Calculated properties

Ta(110) + 3.3 Cl nm⁻² (terrace), etch step *TaCl2 + *Cl → TaCl3(g) (the Ta is an adatom, and takes Cl from the terrace), 1.23 nm² cell | r2SCAN+rVV10 (remark: not checked against measurements; other bonds change too) | net reaction energy after product desorption 5.50 eV | ΔE to the adsorbed final state, prior to desorption 0.20 eV | ΔE_des of the gaseous product 5.30 eV | energy cost of releasing the gaseous product from its lowest adsorbed form found 5.21 eV
the reaction Ni(iPr-dad)* → Ni(CH3CH(CH3)NCHCHNC(CH3)CH3)* + H* on Al-terminated Ni2Al3(10-11), iPr-dad: 1,4-diisopropyl-1,4-diazabutadiene | rev-vdW-DF2 (remark: this method puts whole depositions too far uphill) | reaction energy for separately adsorbed reactants and products 0.18 eV
glassy Nb2O5, reaction Nb-O + HF → Nb-F + H-O of one molecule with one Nb-O bond, at one 1.83 Å bond picked as typical, with the attacked Nb bonded to 5 O, and the leaving O to 2 Nb at an angle of 136° to the bond | r2SCAN on r2SCAN+rVV10 geometries (remark: the same calculation in r2SCAN+rVV10 missed its lab check on reaction energies; a learned potential made the glass; other bonds change too; the search is unsure in glasses with a metal; the attacked bond doesn't fully break) | reaction energy relative to the gas-phase molecule and the pristine glass (negative = exothermic) -0.33 eV
cleavage of adsorbed C2H4 into 2 surface-bound CH2 fragments on the Si-terminated (210) facet of HfSi (unit cell with b < c < a) | r2SCAN+rVV10//rev-vdW-DF2 (remark: not checked against measurements) | reaction energy for separately adsorbed reactants and products -0.53 eV
Si0.5Ge0.5(100)-(2×1):H (one H per dimer atom), etch step (*Si)SiH3 + *Ge-H → *Si-*Ge + SiH4(g) (SiH4 leaving, with a neighbour's H; once the site has reacted with 2 H2), at the Si that starts bonded to H at 1.48, H at 1.49, H at 1.49 and Si at 2.35 Å, whose 2.35 Å bond breaks, 1.22 nm² cell | RPBE//r2SCAN+rVV10 (remark: not checked against measurements; one random arrangement of the alloy; the atom is taken from another neighbour than the equation's) | reaction energy (to the separated products, at the best site found) 0.50 eV
bare anatase TiO2(101), reaction Ti(NMe2)3* → Ti(NMe2)2* + NMe2* (further dissociation; following Ti(NMe2)4 → Ti(NMe2)3* + NMe2*; the grafted Ti is bonded to three O of the surface), 1.16 nm² cell | rev-vdW-DF2//r2SCAN+rVV10 (remark: not checked against measurements) | ΔEr 1.06 eV | reaction energy (to the product, at the best site found) 0.07 eV
bare (110) surface of rutile GeO2, etch step *GeCl2 + HCl(g) → *GeCl2-Cl + H (on 1 O) (HCl splitting its H-Cl bond; once the site has reacted with 2 HCl), 1.07 nm² cell | r2SCAN+rVV10 (remark: not checked against measurements; other bonds change too; sensitive to the slab's thickness) | reaction energy from separated reactants to product -0.76 eV
the reaction H2O* + O* → 2 OH* on Rh(111) precovered with 11.9 O per nm², 1.01 nm² cell | optB88-vdW//rev-vdW-DF2 (remark: not checked against measurements) | reaction energy for separately adsorbed reactants and products 0.75 eV
θ-TaN(0001), with a full layer of NH in the places of the next N, reaction N-TaCl4* + H → N-TaCl3* + HCl (ligand's removal by a hydrogen atom; following N-H* + TaCl5 → N-TaCl4* + HCl; the grafted Ta is bonded to one N of the surface), 0.89 nm² cell | RPBE//r2SCAN+rVV10 (remark: not checked against measurements; its electronic state is in doubt; other bonds change too) | reaction energy from separated reactants to separated products -2.67 eV
the reaction SiH4* → SiH3* + H* on Ni/Si-terminated NiSi(111) precovered with 0.6 iPr-dad per nm², 1.54 nm² cell, iPr-dad: 1,4-diisopropyl-1,4-diazabutadiene | r2SCAN+rVV10//rev-vdW-DF2 (remark: not checked against measurements) | reaction energy for separately adsorbed reactants and products -1.48 eV
amorphous InGaZnO4 with a surface OH density of 6.9 nm⁻², reaction O-H* + InMe2(dmp) → O-InMe(dmp)* + CH4 (first ligand exchange; dmp = 3-dimethylaminopropyl), 1.16 nm² cell | RPBE//r2SCAN+rVV10 (remark: not checked against measurements; one patch of a glass that a learned potential made) | reaction energy from separated reactants to separated products -1.15 eV | reaction energy ΔE from non-interacting reactants to adsorbed products, desorption not included -0.99 eV | volatile by-product desorption energy -0.16 eV
otherwise clean Ge(001)-(2×1) surface, reaction I* + H* → HI(g) (recombinative desorption) at the two atoms of one dimer (Ge-I and Sn-H), 2.56 nm² cell | HSE06-D3(BJ)//r2SCAN+rVV10 (remark: not checked against measurements) | reaction energy including product desorption 1.98 eV | energy change of reaction up to the adsorbed products 1.37 eV | energy of desorption of the gaseous product 0.61 eV
AlH2I* → AlH2* + I* on Al/Cu-terminated η2-CuAl(001) (axes b < c < a) | r2SCAN+rVV10//rev-vdW-DF2 (remark: this method puts whole depositions too far uphill) | reaction energy for separately adsorbed reactants and products -0.02 eV
Si2H6(ads) → 2 SiH3(ads) on Mo(321) with 5.4 preadsorbed Si atoms per nm², 1.11 nm² cell | r2SCAN+rVV10//rev-vdW-DF2 (remark: not checked against measurements; an adsorbate has partly split; it may split as it lands; an adsorbed state may be short-lived) | reaction energy for separately adsorbed reactants and products -1.01 eV
(110) surface of MgF2, ligand transfer F* + AlCl(CH3)2 → Cl* + AlF(CH3)2, which hands Cl to a top Mg atom (originally bonded to 5 F), 1.58 nm² cell | r2SCAN+rVV10 (remark: not checked against measurements; the ligand ends on another atom) | ΔE_rxn from the most strongly bound state found to the separated products 2.29 eV
β-Ga2O3(010), hydroxylated, terminal OH 5.8 nm⁻², bridging OH 5.8 nm⁻², reaction O-H* + Ga(NEt2)3 → O-Ga(NEt2)2* + HNEt2 (first ligand exchange), 1.37 nm² cell | r2SCAN+rVV10 (remark: not checked against measurements; other bonds change too) | reaction energy from separated reactants to separated products -0.01 eV | energy of desorption of the gaseous product 1.73 eV
*CH2CHCH → *CHCHCH + *H over Pt(111) | optB88-vdW//rev-vdW-DF2 (remark: not checked against measurements) | reaction energy for separately adsorbed reactants and products 0.26 eV
*CH3N(CH2)CH2CH2N(CH3)CH3 → *CH3N(CH3)CH2CH2NCH3 + *CH2 on the Al-terminated (100) facet of NiAl | optB88-vdW//rev-vdW-DF2 (remark: not checked against measurements) | reaction energy for separately adsorbed reactants and products -1.16 eV
RuO2(110) at zero adsorbate coverage, etch step *OH + *OH → *O + H2O(g) (H2O forming from OH and a neighbouring OH; once the site has reacted with 2 HF), 1.18 nm² cell | r2SCAN+rVV10 (remark: not checked against measurements; other bonds change too; r2SCAN+rVV10's magnetism here may be an artefact; the initial surface may have a lower form) | net reaction energy after product desorption 3.18 eV | reaction energy to separated products at the most favorable site found 2.04 eV | ΔE to the adsorbed final state, prior to desorption 0.89 eV
surface decomposition of CNH2* to CNH* + H* on the Si termination of Mo5Si3(110) | RPBE//rev-vdW-DF2 (remark: not checked against measurements) | reaction energy for separately adsorbed reactants and products 0.54 eV
amorphous SiO2 with a surface OH density of 4.1 nm⁻², reaction O-H* + O-Zr(NEt2)3* → (O)2Zr(NEt2)2* + HNEt2 (later ligand exchange; following O-H* + Zr(NEt2)4 → O-Zr(NEt2)3* + HNEt2; the grafted Zr is bonded to one O of the surface), 1.45 nm² cell | HSE06-D3(BJ)//r2SCAN+rVV10 (remark: not checked against measurements; may be largely strain; one patch of a glass that a learned potential made) | ΔE_rxn (to separated products) -0.09 eV | E_adsorbed products − E_reactants, before desorption -0.51 eV | volatile by-product desorption energy 0.42 eV
decomposition of chemisorbed or physisorbed CH2C to surface-bound CHC and H on Al/Ru-terminated RuAl(110) | optB88-vdW//rev-vdW-DF2 (remark: not checked against measurements) | reaction energy for separately adsorbed reactants and products -0.06 eV
the reaction HfCpN* → Hf(Cp)* + N* on Hf/N-terminated HfN(100) | rev-vdW-DF2 (remark: this method puts whole depositions too far uphill) | reaction energy for separately adsorbed reactants and products 2.52 eV
SiClF2(ads) → SiF2(ads) + Cl(ads) on tetragonal MoSi2(110) (Mo/Si termination) | r2SCAN+rVV10//rev-vdW-DF2 (remark: not checked against measurements) | reaction energy for separately adsorbed reactants and products 0.08 eV
glassy Y2Si2O7, reaction Si-O + NH3 → Si-NH2 + H-O of one molecule with one Si-O bond, mean over 3 typical bonds | rev-vdW-DF2 on r2SCAN+rVV10 geometries (remark: the same calculation in r2SCAN+rVV10 missed its lab check on reaction energies; a learned potential made the glass; the search is unsure in glasses with a metal; at some sites it includes a lasting rearrangement of the glass) | reaction energy relative to the gas-phase molecule and the pristine glass (negative = exothermic) 1.42 eV
reaction N2H4* → 2 NH2* on Ru(0001) precovered with 1.3 cod per nm², 1.59 nm² cell, cod: 1,5-cyclooctadiene | RPBE//rev-vdW-DF2 (remark: not checked against measurements) | reaction energy for separately adsorbed reactants and products -1.67 eV
reaction Zr(CH3O)(MeCp)2* → Zr(MeCp)2* + CH3O* on Al-terminated D023-ZrAl3(110) | rev-vdW-DF2 (remark: this method puts whole depositions too far uphill) | reaction energy for separately adsorbed reactants and products 0.06 eV
the reaction Si2H6* → SiH3SiH2* + H* on Si-terminated PtSi(011) (axes b < a < c) precovered with 6.3 Cl per nm², 1.58 nm² cell | r2SCAN+rVV10//rev-vdW-DF2 (remark: not checked against measurements; the surface itself rearranges) | reaction energy for separately adsorbed reactants and products 0.06 eV
dissociation Si3H8* → SiH3SiHSiH3* + H* on the mixed Ru/Si-terminated RuSi(110) surface (CsCl structure) precovered with 2.1 tmm per nm², 0.97 nm² cell, tmm: trimethylenemethane | optB88-vdW//rev-vdW-DF2 (remark: not checked against measurements; an adsorbate has partly split; it may split as it lands; the surface itself rearranges; a bond is so stretched that an adsorbate may be little more than its pieces; the layer rearranges into a higher form than its reference, and a lower one may exist) | reaction energy for separately adsorbed reactants and products 0.48 eV
surface step Ti(CH3)Cl3* + H* → TiCl3* + CH4* on the Si/Ti-terminated (0001) face of Ti5Si3 | r2SCAN+rVV10//rev-vdW-DF2 (remark: this method puts whole depositions too far uphill; run without spin, with rev-vdW-DF2's change with spin added; the program warned about an electronic state) | reaction energy for separately adsorbed reactants and products -0.05 eV
glassy AlN, reaction Al-N + H2S → Al-SH + H-N of one molecule with one Al-N bond, at one 1.81 Å bond picked for a low transition state and for a low product, with the attacked Al bonded to 4 N, and the leaving N to 4 Al at angles of 86°, 109° and 126° to the bond | rev-vdW-DF2 on r2SCAN+rVV10 geometries (remark: the same calculation in r2SCAN+rVV10 missed its lab check on reaction energies; a learned potential made the glass; other bonds change too; the search is unsure in glasses with a metal; the attacked bond doesn't fully break) | reaction energy relative to the gas-phase molecule and the pristine glass (negative = exothermic) 0.37 eV
m-WO3(001), clean surface, etch step *OH + *OH → *O + H2O(g) (H2O forming from OH and a neighbouring OH; once the site has reacted with 2 HCl), 1.08 nm² cell | RPBE//r2SCAN+rVV10 (remark: not checked against measurements; other bonds change too; the initial surface may have a lower form) | reaction energy to separated products at the most favorable site found -0.29 eV